Relaxed structures from a DFT study of Ge on As's site at the B core of the 30° Shockley partial in BAs (F-43m)

They can include metastable forms and reference structures, such as a clean host or a free molecule. Learned potentials proposed many of the starting structures, and made any amorphous part.

The defect in the dipole's cell (As287B288Ge, charge +1), relaxed in r2SCAN:
576
Lattice="18.0959 -16.6167 0.8433 17.1672 16.6167 -0.6945 0 0 13.5337" pbc="T T T"
As 10.552 7.954 -0.266
As 22.317 7.937 -0.152
B 12.527 8.638 -0.169
B 24.258 8.636 -0.214
B 14.576 3.107 -0.056
As 14.525 5.18 -0.114
As 20.398 5.178 -0.097
B 16.481 5.866 -0.093
B 22.337 5.874 -0.142
As 16.462 7.94 -0.108
B 18.418 8.625 -0.104
As 12.544 10.723 -0.149
As 18.423 10.698 -0.081
B 14.52 11.4 -0.089
B 20.375 11.383 -0.1
As 18.508 2.415 -0.019
B 20.444 3.109 -0.047
As 14.57 13.477 -0.019
As 20.401 13.455 -0.044
B 16.545 14.169 0.003
As 16.662 -0.35 0.091
B 12.798 0.335 0.079
B 18.593 0.342 0.07
B 22.664 -2.403 0.232
As 10.904 -0.384 0.153
B 10.938 -2.47 0.257
As 24.712 -5.848 0.384
B 9.051 -5.302 0.4
As 9.051 -3.281 0.396
As 26.683 -3.009 0.433
As 7.089 -5.937 0.495
B 26.685 -5.127 0.472
B 5.174 -2.473 0.605
As 5.226 -0.37 0.74
B 28.705 -2.369 0.771
B 3.343 0.354 0.825
As 34.777 -0.353 0.969
B 32.859 0.354 1.018
As 3.546 2.438 1.008
B 5.551 3.114 1.083
As 28.857 -0.288 1.152
As 5.594 5.194 1.159
B 29.118 3.192 1.292
As 29.143 5.237 1.323
B 7.579 5.858 1.322
B 25.253 5.909 1.441
As 25.239 7.958 1.448
B 9.565 8.664 1.392
As 9.646 2.368 1.5
As 27.189 2.513 1.483
As 11.562 5.174 1.496
As 23.323 5.189 1.535
As 13.515 7.948 1.539
As 21.437 2.42 1.644
B 11.606 3.093 1.566
B 23.365 3.12 1.578
As 17.468 5.176 1.608
B 13.527 5.868 1.558
B 19.416 5.864 1.596
As 19.394 7.934 1.583
B 15.48 8.631 1.58
B 21.342 8.62 1.553
As 15.492 10.709 1.605
As 21.34 10.684 1.572
B 17.455 11.394 1.621
As 8.093 -0.563 1.747
Ge 25.403 -0.295 1.738
B 21.538 0.347 1.73
As 15.573 2.415 1.663
B 17.518 3.105 1.66
As 17.497 13.47 1.684
B 19.455 14.163 1.674
B 17.75 -13.473 1.845
As 13.746 -0.359 1.806
As 19.604 -0.346 1.764
B 9.903 0.315 1.811
B 15.676 0.342 1.773
As 15.793 -14.171 1.857
As 17.799 -11.4 1.909
B 19.76 -10.712 1.926
B 15.868 -7.942 1.948
As 15.852 -5.873 1.937
B 17.799 -5.183 1.926
As 17.754 -3.11 1.876
B 13.838 -2.432 1.889
B 19.7 -2.419 1.874
B 13.918 -10.695 1.959
As 13.922 -8.633 1.978
As 19.78 -8.635 1.953
B 21.743 -7.95 1.996
As 21.738 -5.87 1.978
B 11.945 -5.211 1.992
B 23.696 -5.173 2.042
As 11.912 -3.142 1.951
As 23.682 -3.089 1.972
B 25.628 -2.363 2.043
As 25.694 -8.657 2.141
B 10.023 -7.982 2.077
As 10.014 -5.931 2.084
B 8.068 -2.569 2.078
As 27.677 -5.85 2.209
B 6.116 -5.254 2.211
As 6.128 -3.201 2.248
B 27.175 0.58 2.174
B 29.662 -5.19 2.374
As 29.705 -3.106 2.449
B 6.346 0.319 2.41
B 31.709 -2.438 2.523
As 2.385 -0.358 2.499
B 0.466 0.352 2.549
As 31.907 -0.354 2.694
B 30.026 0.348 2.778
As 6.554 2.388 2.769
As 30.08 2.453 2.928
B 28.17 5.919 3.035
B 8.576 3.031 3.095
B 26.209 3.276 3.136
As 8.577 5.141 3.059
As 26.209 5.283 3.128
As 10.552 7.955 3.118
B 10.552 5.855 3.152
B 22.344 5.871 3.24
As 22.32 7.935 3.231
B 12.526 8.64 3.216
B 24.265 8.626 3.168
As 12.541 10.727 3.237
As 12.617 2.404 3.307
As 24.327 2.444 3.273
B 14.571 3.104 3.33
B 20.451 3.106 3.334
As 14.522 5.179 3.27
As 20.402 5.177 3.286
B 16.479 5.866 3.29
As 16.462 7.94 3.275
B 18.418 8.626 3.279
As 18.426 10.7 3.301
B 14.518 11.401 3.299
B 20.381 11.386 3.282
As 20.415 13.46 3.336
B 18.613 0.342 3.448
B 24.356 0.362 3.401
As 18.514 2.415 3.363
As 14.564 13.479 3.372
B 16.538 14.169 3.393
As 18.703 -14.174 3.527
As 16.68 -0.349 3.47
As 22.482 -0.332 3.466
B 12.739 0.334 3.484
B 14.847 -13.464 3.574
B 20.678 -13.475 3.55
As 14.882 -11.394 3.631
As 20.733 -11.401 3.619
B 16.831 -10.705 3.611
As 16.844 -8.633 3.636
B 18.797 -7.945 3.64
As 18.785 -5.872 3.628
B 14.87 -5.189 3.628
B 20.74 -5.184 3.65
As 14.827 -3.119 3.582
As 20.698 -3.109 3.592
B 10.925 -2.458 3.645
B 16.763 -2.422 3.556
B 22.645 -2.406 3.614
As 10.807 -0.391 3.557
B 22.709 -10.722 3.682
As 11.004 -8.651 3.745
As 22.733 -8.637 3.703
B 12.945 -7.951 3.681
As 12.93 -5.888 3.672
B 24.706 -7.95 3.801
As 24.713 -5.853 3.765
B 9.027 -5.239 3.79
As 9.013 -3.171 3.788
As 26.7 -3.039 3.794
As 7.087 -5.933 3.879
B 26.691 -5.141 3.862
B 5.204 -2.477 3.985
B 27.234 0.568 3.993
B 28.731 -2.395 4.135
As 5.342 -0.389 4.098
B 3.414 0.344 4.18
As 34.751 -0.353 4.378
As 28.987 -0.321 4.418
B 32.828 0.354 4.431
As 3.559 2.431 4.383
B 5.557 3.107 4.456
As 5.599 5.19 4.537
B 29.135 3.192 4.644
As 27.216 2.511 4.718
As 29.147 5.237 4.697
B 7.582 5.855 4.704
As 25.238 7.96 4.85
B 9.565 8.661 4.779
As 9.62 2.358 4.89
As 11.556 5.168 4.881
As 23.319 5.195 4.928
B 13.524 5.864 4.941
B 25.251 5.911 4.852
As 13.514 7.945 4.921
B 21.34 8.618 4.935
As 25.521 -0.279 5.001
As 15.577 2.415 5.043
As 21.432 2.42 5.036
B 11.593 3.084 4.951
B 17.52 3.106 5.041
B 23.355 3.129 4.969
As 17.469 5.177 4.99
B 19.416 5.864 4.977
As 19.393 7.933 4.965
B 15.48 8.629 4.963
As 15.494 10.706 4.987
As 21.336 10.681 4.956
B 17.458 11.393 5.003
B 15.687 0.343 5.142
B 21.504 0.345 5.142
As 17.503 13.468 5.064
B 19.462 14.163 5.052
As 15.786 -14.171 5.248
B 17.745 -13.472 5.235
As 13.763 -0.358 5.169
As 19.584 -0.348 5.17
B 9.796 0.302 5.248
As 17.797 -11.399 5.295
B 13.919 -10.695 5.339
B 19.759 -10.709 5.312
As 19.78 -8.632 5.337
B 15.867 -7.943 5.332
As 15.85 -5.874 5.322
B 17.796 -5.184 5.311
As 11.916 -3.143 5.327
As 17.75 -3.112 5.262
As 23.683 -3.079 5.345
B 13.841 -2.431 5.266
B 19.693 -2.421 5.261
As 13.922 -8.633 5.361
B 21.745 -7.945 5.38
As 10.016 -5.933 5.448
As 21.742 -5.864 5.36
B 11.947 -5.211 5.369
B 23.708 -5.165 5.421
B 25.648 -2.344 5.385
As 25.695 -8.66 5.525
B 10.024 -7.983 5.45
B 8.042 -2.562 5.545
As 27.675 -5.855 5.597
B 6.111 -5.26 5.598
As 6.114 -3.209 5.647
B 29.657 -5.187 5.765
As 29.692 -3.101 5.844
B 6.232 0.337 5.85
B 31.689 -2.433 5.914
As 8.033 -0.558 5.91
As 2.416 -0.359 5.86
B 0.497 0.353 5.913
As 31.81 -0.34 6.109
B 29.859 0.38 6.199
As 6.528 2.399 6.163
As 30.033 2.464 6.318
As 8.572 5.142 6.445
B 28.175 5.908 6.417
B 8.566 3.036 6.483
B 26.272 3.116 6.509
As 26.242 5.199 6.506
B 10.551 5.854 6.537
As 10.553 7.951 6.502
As 24.352 2.436 6.646
B 22.336 5.875 6.625
As 22.316 7.938 6.615
B 12.527 8.636 6.598
B 24.258 8.636 6.552
As 12.545 10.722 6.618
B 24.517 0.373 6.737
As 12.627 2.406 6.686
As 18.507 2.415 6.748
B 14.576 3.107 6.711
B 20.442 3.109 6.719
As 14.525 5.18 6.653
As 20.397 5.179 6.67
B 16.481 5.867 6.674
As 16.462 7.94 6.659
B 18.418 8.625 6.663
As 18.423 10.698 6.686
B 14.521 11.4 6.678
B 20.375 11.383 6.666
As 14.571 13.476 6.747
As 20.401 13.456 6.723
As 22.56 -0.337 6.819
B 12.797 0.335 6.846
B 18.587 0.342 6.839
B 16.546 14.169 6.77
As 18.713 -14.174 6.906
B 20.686 -13.477 6.928
B 16.756 -2.423 6.941
As 10.904 -0.384 6.92
As 16.659 -0.35 6.859
B 14.826 -13.471 6.962
As 14.873 -11.398 7.016
As 20.737 -11.402 7
B 16.827 -10.708 6.996
As 16.842 -8.635 7.019
B 18.797 -7.945 7.024
As 18.787 -5.871 7.011
B 14.865 -5.189 7.013
B 20.743 -5.181 7.032
As 14.821 -3.119 6.967
As 20.703 -3.106 6.973
B 10.938 -2.47 7.024
B 22.657 -2.408 6.994
B 22.713 -10.724 7.063
As 10.998 -8.651 7.128
As 22.734 -8.638 7.085
B 12.942 -7.953 7.065
As 12.925 -5.889 7.057
As 24.711 -5.852 7.149
B 24.707 -7.95 7.183
B 9.05 -5.302 7.167
B 26.684 -5.13 7.241
As 9.051 -3.281 7.163
As 26.688 -3.016 7.187
As 7.089 -5.937 7.262
B 5.174 -2.473 7.372
B 28.707 -2.375 7.538
As 5.226 -0.37 7.506
B 3.343 0.355 7.592
As 34.777 -0.353 7.736
B 32.86 0.354 7.784
As 3.546 2.438 7.775
As 28.855 -0.295 7.921
B 5.551 3.114 7.85
As 5.595 5.193 7.926
B 29.117 3.183 8.061
As 29.141 5.233 8.09
B 7.58 5.858 8.089
B 25.253 5.912 8.207
As 25.239 7.96 8.215
B 9.566 8.663 8.159
As 9.646 2.367 8.267
As 27.183 2.521 8.251
B 11.606 3.093 8.333
B 23.362 3.126 8.344
As 11.562 5.173 8.263
As 23.322 5.193 8.302
B 13.527 5.868 8.325
As 13.515 7.947 8.306
As 19.394 7.934 8.35
B 15.48 8.631 8.347
B 21.341 8.622 8.319
As 21.339 10.685 8.338
As 15.573 2.415 8.429
As 21.436 2.421 8.41
B 17.517 3.106 8.427
As 17.468 5.177 8.375
B 19.415 5.865 8.363
As 15.493 10.708 8.372
B 17.456 11.394 8.388
B 19.455 14.163 8.441
As 8.093 -0.562 8.513
As 19.599 -0.347 8.531
As 25.399 -0.295 8.514
B 15.674 0.343 8.541
B 21.532 0.348 8.497
As 17.497 13.469 8.451
As 15.794 -14.171 8.623
B 17.751 -13.472 8.612
As 17.753 -3.111 8.643
B 19.698 -2.42 8.641
As 13.745 -0.359 8.573
B 9.903 0.315 8.578
As 17.799 -11.399 8.676
B 13.916 -10.698 8.726
B 19.761 -10.711 8.693
As 13.921 -8.635 8.745
As 19.78 -8.634 8.719
B 15.867 -7.944 8.715
As 15.851 -5.875 8.703
As 21.739 -5.868 8.744
B 17.798 -5.183 8.693
As 11.912 -3.142 8.718
As 23.669 -3.091 8.735
B 13.838 -2.431 8.656
B 10.023 -7.981 8.844
B 21.745 -7.948 8.762
B 11.945 -5.21 8.759
B 23.702 -5.172 8.807
B 8.068 -2.569 8.845
B 25.622 -2.358 8.79
As 25.695 -8.658 8.908
As 10.014 -5.931 8.851
B 27.168 0.569 8.938
As 27.677 -5.852 8.975
B 6.117 -5.254 8.977
As 6.128 -3.201 9.015
B 29.663 -5.192 9.142
As 29.706 -3.11 9.216
B 6.346 0.319 9.177
B 31.709 -2.439 9.289
As 2.386 -0.359 9.266
B 0.468 0.352 9.315
As 31.905 -0.353 9.46
B 30.025 0.349 9.545
As 6.554 2.388 9.536
As 30.083 2.453 9.696
As 8.577 5.141 9.826
B 28.17 5.921 9.802
B 8.576 3.031 9.862
B 26.211 3.283 9.904
As 26.208 5.289 9.896
B 10.553 5.855 9.919
As 10.552 7.955 9.885
B 24.265 8.627 9.935
As 24.327 2.457 10.04
As 14.522 5.178 10.037
B 22.343 5.875 10.006
As 16.462 7.94 10.042
As 22.319 7.938 9.997
B 12.526 8.639 9.983
B 18.418 8.626 10.046
As 12.542 10.727 10.005
B 20.381 11.386 10.049
As 12.617 2.404 10.074
As 18.514 2.415 10.129
B 14.571 3.104 10.097
B 20.451 3.108 10.101
As 20.402 5.178 10.052
B 16.479 5.866 10.058
As 18.426 10.7 10.068
B 14.518 11.401 10.066
As 14.564 13.479 10.138
As 20.415 13.46 10.103
As 16.678 -0.349 10.236
As 22.478 -0.336 10.228
B 18.612 0.343 10.215
B 24.364 0.366 10.152
B 16.538 14.169 10.159
As 18.704 -14.174 10.293
B 14.85 -13.464 10.341
B 20.678 -13.475 10.317
As 14.827 -3.119 10.349
B 16.763 -2.422 10.323
As 10.807 -0.391 10.325
B 12.739 0.334 10.251
As 14.882 -11.394 10.397
As 20.734 -11.401 10.386
B 16.832 -10.705 10.378
B 22.71 -10.721 10.448
As 16.844 -8.633 10.402
B 12.945 -7.951 10.448
B 18.798 -7.945 10.407
As 12.931 -5.888 10.439
As 18.786 -5.871 10.394
B 14.87 -5.189 10.395
B 20.741 -5.183 10.417
As 20.697 -3.11 10.359
B 10.925 -2.458 10.412
B 22.645 -2.406 10.382
As 11.004 -8.65 10.511
As 22.734 -8.636 10.47
As 24.714 -5.851 10.532
B 24.707 -7.949 10.567
As 7.087 -5.932 10.646
B 9.027 -5.238 10.556
B 26.69 -5.136 10.621
As 9.013 -3.17 10.555
As 26.703 -3.029 10.568
B 5.204 -2.477 10.752
B 27.224 0.562 10.767
B 28.736 -2.391 10.901
As 5.342 -0.389 10.865
B 3.414 0.344 10.947
As 34.752 -0.353 11.143
As 28.987 -0.317 11.186
B 32.829 0.353 11.197
As 3.56 2.431 11.15
B 5.557 3.108 11.223
As 5.599 5.191 11.304
B 29.136 3.191 11.411
As 27.214 2.513 11.486
As 29.147 5.238 11.464
B 7.582 5.856 11.47
B 9.565 8.664 11.543
As 11.556 5.168 11.648
B 25.251 5.914 11.62
As 25.238 7.962 11.617
As 9.62 2.358 11.657
B 11.593 3.084 11.718
B 23.357 3.135 11.737
As 23.318 5.198 11.692
B 13.524 5.864 11.709
B 19.416 5.864 11.745
As 13.514 7.945 11.688
As 19.394 7.933 11.732
B 15.48 8.629 11.73
B 21.34 8.618 11.702
As 21.337 10.681 11.724
As 25.52 -0.274 11.773
As 15.577 2.415 11.81
As 21.432 2.421 11.803
B 17.52 3.105 11.808
As 17.469 5.177 11.757
As 15.494 10.706 11.754
B 17.458 11.393 11.77
As 17.502 13.468 11.831
B 19.462 14.163 11.819
As 13.763 -0.358 11.936
As 19.588 -0.347 11.932
B 15.687 0.343 11.91
B 21.511 0.347 11.908
As 15.787 -14.171 12.014
B 17.747 -13.472 12.001
As 17.752 -3.111 12.029
B 13.841 -2.431 12.033
B 19.697 -2.42 12.029
B 9.796 0.303 12.016
As 17.798 -11.398 12.061
B 13.919 -10.695 12.105
B 19.76 -10.708 12.078
As 13.922 -8.632 12.128
As 19.781 -8.631 12.103
B 15.868 -7.942 12.099
B 21.746 -7.944 12.146
As 15.851 -5.874 12.088
As 21.744 -5.862 12.128
B 11.947 -5.211 12.136
B 17.798 -5.183 12.078
As 11.916 -3.143 12.094
As 23.685 -3.075 12.116
B 10.024 -7.982 12.217
As 10.016 -5.932 12.215
B 23.71 -5.162 12.188
B 25.65 -2.34 12.157
As 25.695 -8.658 12.291
B 8.042 -2.562 12.312
As 27.674 -5.85 12.362
B 6.112 -5.26 12.365
As 6.114 -3.209 12.415
B 29.656 -5.186 12.531
As 29.691 -3.099 12.613
As 2.416 -0.359 12.627
B 6.232 0.337 12.617
B 31.689 -2.431 12.68
As 8.033 -0.558 12.678
B 0.497 0.352 12.68
As 31.812 -0.339 12.873
As 6.528 2.4 12.93
B 29.86 0.382 12.971
As 30.034 2.468 13.087
B 8.566 3.036 13.25
As 8.572 5.143 13.212
B 28.176 5.909 13.184
B 26.272 3.113 13.278
As 26.242 5.197 13.273
B 10.55 5.855 13.303
As 24.348 2.432 13.408
B 24.522 0.382 13.503
As 12.627 2.406 13.453
As 22.57 -0.33 13.585
As 18.714 -14.173 13.672
B 14.827 -13.47 13.728
B 20.686 -13.477 13.695
As 14.822 -3.118 13.734
As 20.708 -3.103 13.741
B 16.758 -2.422 13.708
As 14.874 -11.396 13.782
As 20.737 -11.402 13.766
B 16.828 -10.708 13.762
B 22.712 -10.724 13.83
As 16.843 -8.633 13.786
B 12.942 -7.953 13.832
B 18.798 -7.944 13.791
As 12.925 -5.888 13.823
As 18.788 -5.869 13.777
B 14.866 -5.189 13.779
B 20.745 -5.18 13.8
As 10.998 -8.651 13.894
As 22.734 -8.637 13.853
B 24.707 -7.948 13.95
